DFT results

crystal & symmetry & method & remark & mixing enthalpy with respect to Cmcm TiB and Cmcm TiC [meV/atom] \\
\hline
monoclinic Ti$_{4}$B$_{3}$C & Cm & DFT-r2SCAN & doubtful: the cell and its end members may not have kept one structure & 79.85 \\
Ti2BC & Amm2 & DFT-PBEsol & doubtful: the cell and its end members may not have kept one structure & 101.7 \\